Simulation summary

DFT (PBEsol) predicts that a neutral nickel antisite on the scandium site in monoclinic ScNiF$_{5}$ (C2/c, #15) (28 atoms per supercell) (remark: not the ground state) has a total spin magnetic moment of the cell of 11 μB and a maximum local spin moment of 1.802 μB.

r2SCAN meta-GGA gives a rubidium dopant on a barium site (site 2 of 2) in trigonal Ba$_{3}$Zr$_{2}$TiO$_{9}$ (P-3m1, #164) (substitution level 1/9) (remark: doubtful) a total spin magnetic moment of the cell of 1 μB.

r2SCAN meta-GGA predicts that a bromine dopant on a tellurium site in orthorhombic Ag$_{3}$TaSe$_{2}$Te$_{2}$ (Cmm2, #35) (substitution level 1/8) has a total spin magnetic moment of the cell of 1 μB and a maximum local spin moment of 0.483 μB.

EV93 predicts that an indium dopant on a magnesium site (site 3 of 4) in tetragonal Mg$_{7}$NiO$_{8}$ (P4/mmm, #123) (substitution level 1/28) has a total spin magnetic moment of the cell of 7.001 μB and a maximum local spin moment of 1.458 μB.